Calculated properties

In3Mg2Sr2 in Cmcm
functional: r2SCAN
imaginary part of the dielectric constant due to interband transitions at 3 eV: 9.4
imaginary part of the dielectric constant due to interband transitions at 5 eV: 3.8

Pt2AsTe in R3m
functional: r²SCAN+rVV10
imaginary part of the dielectric constant due to interband transitions at 0.5 eV: 36
imaginary part of the dielectric constant due to interband transitions at 0.75 eV: 41
imaginary part of the dielectric constant due to interband transitions at 1 eV: 43
imaginary part of the dielectric constant due to interband transitions at 1.25 eV: 44
imaginary part of the dielectric constant due to interband transitions at 1.5 eV: 35
imaginary part of the dielectric constant due to interband transitions at 2 eV: 19

In4PdRh2 in I4/mmm
functional: r2SCAN
imaginary part of the dielectric constant due to interband transitions at 3 eV: 10
imaginary part of the dielectric constant due to interband transitions at 5 eV: 8.9

VMoIr2 in P4/mmm
functional: r2SCAN
imaginary part of the dielectric constant due to interband transitions at 0.5 eV: 33
imaginary part of the dielectric constant due to interband transitions at 0.75 eV: 20
imaginary part of the dielectric constant due to interband transitions at 1 eV: 25
imaginary part of the dielectric constant due to interband transitions at 1.25 eV: 37
imaginary part of the dielectric constant due to interband transitions at 1.5 eV: 33
imaginary part of the dielectric constant due to interband transitions at 2 eV: 35

ZnAuAgZr in F-43m
functional: r2SCAN
imaginary part of the dielectric constant due to interband transitions at 0.5 eV: 8.5
imaginary part of the dielectric constant due to interband transitions at 0.75 eV: 37
imaginary part of the dielectric constant due to interband transitions at 1 eV: 35
imaginary part of the dielectric constant due to interband transitions at 1.25 eV: 28
imaginary part of the dielectric constant due to interband transitions at 1.5 eV: 23
imaginary part of the dielectric constant due to interband transitions at 2 eV: 12

Pd2YLa in P21/m
functional: r2SCAN
imaginary part of the dielectric constant due to interband transitions at 3 eV: 12
imaginary part of the dielectric constant due to interband transitions at 5 eV: 7.4

IrGe2 in Cmce
functional: r2SCAN
imaginary part of the dielectric constant due to interband transitions at 3 eV: 14
imaginary part of the dielectric constant due to interband transitions at 5 eV: 13

Sc6Ni5Cu in Cmmm
functional: r2SCAN
imaginary part of the dielectric constant due to interband transitions at 3 eV: 11
imaginary part of the dielectric constant due to interband transitions at 5 eV: 9.6

VFe4Au in F-43m
functional: r2SCAN
imaginary part of the dielectric constant due to interband transitions at 3 eV: 17
imaginary part of the dielectric constant due to interband transitions at 5 eV: 7.0

L21 GaVRu2
functional: r2SCAN
imaginary part of the dielectric constant due to interband transitions at 0.5 eV: 0.11
imaginary part of the dielectric constant due to interband transitions at 0.75 eV: 0.44
imaginary part of the dielectric constant due to interband transitions at 1 eV: 5.4
imaginary part of the dielectric constant due to interband transitions at 1.25 eV: 13
imaginary part of the dielectric constant due to interband transitions at 1.5 eV: 28
imaginary part of the dielectric constant due to interband transitions at 2 eV: 53

La2Pd4Zn3Ge in P-4m2
functional: r2SCAN
imaginary part of the dielectric constant due to interband transitions at 3 eV: 9.4
imaginary part of the dielectric constant due to interband transitions at 5 eV: 5.8

BaAu2Ga5 in Immm
functional: r2SCAN
imaginary part of the dielectric constant due to interband transitions at 3 eV: 13
imaginary part of the dielectric constant due to interband transitions at 5 eV: 4.4

TaHf2Ca3N6 in C2/m
functional: r2SCAN
imaginary part of the dielectric constant due to interband transitions at 3 eV: 5.1
imaginary part of the dielectric constant due to interband transitions at 5 eV: 3.4

Al4Rh5Mg in P4/mmm
functional: r2SCAN
imaginary part of the dielectric constant due to interband transitions at 3 eV: 12
imaginary part of the dielectric constant due to interband transitions at 5 eV: 4.7

Ga2Ag3Mg3 in P-62m
functional: r2SCAN
imaginary part of the dielectric constant due to interband transitions at 3 eV: 9.8
imaginary part of the dielectric constant due to interband transitions at 5 eV: 2.8

Ga8Zn in I4/mmm
functional: r2SCAN
imaginary part of the dielectric constant due to interband transitions at 3 eV: 5.4
imaginary part of the dielectric constant due to interband transitions at 5 eV: 1.0

Ag4Sb3Se8 in R-3m
functional: r²SCAN+rVV10
imaginary part of the dielectric constant due to interband transitions at 3 eV: 15
imaginary part of the dielectric constant due to interband transitions at 5 eV: 8.2

Mo2ScB2 in P4/mbm
functional: r2SCAN
imaginary part of the dielectric constant due to interband transitions at 3 eV: 20
imaginary part of the dielectric constant due to interband transitions at 5 eV: 12

HfAgB in Cmcm
functional: r2SCAN
imaginary part of the dielectric constant due to interband transitions at 0.5 eV: 18
imaginary part of the dielectric constant due to interband transitions at 0.75 eV: 15
imaginary part of the dielectric constant due to interband transitions at 1 eV: 17
imaginary part of the dielectric constant due to interband transitions at 1.25 eV: 19
imaginary part of the dielectric constant due to interband transitions at 1.5 eV: 22
imaginary part of the dielectric constant due to interband transitions at 2 eV: 17

MgHfGa6 in P4/mmm
functional: r2SCAN
imaginary part of the dielectric constant due to interband transitions at 3 eV: 17
imaginary part of the dielectric constant due to interband transitions at 5 eV: 7.2

MoTaB2 in Amm2
functional: r2SCAN
imaginary part of the dielectric constant due to interband transitions at 0.5 eV: 33
imaginary part of the dielectric constant due to interband transitions at 0.75 eV: 35
imaginary part of the dielectric constant due to interband transitions at 1 eV: 32
imaginary part of the dielectric constant due to interband transitions at 1.25 eV: 26
imaginary part of the dielectric constant due to interband transitions at 1.5 eV: 27
imaginary part of the dielectric constant due to interband transitions at 2 eV: 17

Ga2Au4AgLa in R-3m
functional: r2SCAN
imaginary part of the dielectric constant due to interband transitions at 0.5 eV: 69
imaginary part of the dielectric constant due to interband transitions at 0.75 eV: 50
imaginary part of the dielectric constant due to interband transitions at 1 eV: 58
imaginary part of the dielectric constant due to interband transitions at 1.25 eV: 43
imaginary part of the dielectric constant due to interband transitions at 1.5 eV: 26
imaginary part of the dielectric constant due to interband transitions at 2 eV: 16

Sc7Co2S2 in Imm2
functional: r2SCAN
imaginary part of the dielectric constant due to interband transitions at 3 eV: 11
imaginary part of the dielectric constant due to interband transitions at 5 eV: 7.3

Al2CuY3 in P4/mmm
functional: r2SCAN
imaginary part of the dielectric constant due to interband transitions at 0.5 eV: 31
imaginary part of the dielectric constant due to interband transitions at 0.75 eV: 23
imaginary part of the dielectric constant due to interband transitions at 1 eV: 25
imaginary part of the dielectric constant due to interband transitions at 1.25 eV: 26
imaginary part of the dielectric constant due to interband transitions at 1.5 eV: 23
imaginary part of the dielectric constant due to interband transitions at 2 eV: 23